Simulation summary

When a CuMg<sub>2</sub>(010) slab (Fddd) (slab thickness = 8.9 Å) is calculated with DFT (PBEsol), the γ<sub>surf</sub> is 1.09 J m-2.
We ran MACE-MPA-0+D3(BJ) (machine-learned potential) on sulfur-site phosphorus in ZnCdSeS (Pmm2) (sublattice concentration 1/8) and found that its substitution energy is 1.56 eV.
We ran DFT (PBEsol) on the (11-20) surface of InGaAs2 (P3m1) (6.2 Å film) and found that its γ<sub>surf</sub> is 0.53 J m-2.
When Pb substituting for Ga (site 2 of 3) in Ga6AsN5 (P31m) (1 in 18) is calculated with DFT-LDA (remark: doubtful), the total spin moment per cell is 0.926 Bohr magnetons.
When a neutral sulfur monovacancy in In<sub>2</sub>ZnS<sub>4</sub> (I4<sub>1</sub>/amd) (periodic cell with 28 atoms) is calculated with PBE0@PBE, the calculated largest E<sub>g</sub> near the Fermi energy is 1.965 eV and the calculated E<sub>gap</sub> (HOMO-LUMO) is 1.965 eV. When undoped In2ZnS4 (phase not stated) is measured, the optical gap is 2.58 eV (powder, direct Tauc plot, solvothermal in ethylene glycol at 120 C, diffuse reflectance).
When a (110) slab of potarite (HgPd) (slab thickness = 8.5 Å) is calculated with DFT-LDA, the WF is 4.85 eV.
When a CaF2-type NiSi<sub>2</sub>(110) slab (slab thickness = 7.6 Å) is calculated with r2SCAN meta-GGA, the WF is 4.62 eV. When NiSi2 (Fm-3m) is measured, the work function is 5.03 eV.
We ran PET-OMat-S (machine-learned potential) on a neutral C-on-N antisite in Zr2CN (P4/mmm) (32-atom cell, from the pure elements) and found that its ΔE<sub>f</sub> is 1.78 eV.
When ZnLi<sub>2</sub>SiGeO<sub>6</sub> (P2) is calculated with PBE+D3, the formation energy from the elements is -2.04 eV/atom.
When NiCo<sub>2</sub>Si<sub>6</sub> (I4/mmm) is calculated with DFT (PBE), the formation energy from the elements is -0.46 eV/atom.
When SnPbTe<sub>2</sub> (P4/mmm) is calculated with r2SCAN meta-GGA, the formation energy from the elements is -0.38 eV/atom.
When ordered ZnSe<sub>0.5</sub>S<sub>0.5</sub> (Cm) is calculated with DFT-LDA, the alloy formation enthalpy from the P63mc parent compounds ZnSe and ZnS is 10.90 meV per atom.